Simulation summary

Compound & Space group & System & Theory & Substitutional energy [eV] \\
\hline
MgZn$_{2}$O$_{3}$ & Pmm2 & N on the O site (N$_{O}$) (site 4 of 4), 1 in 24 & r²SCAN & 5.33 \\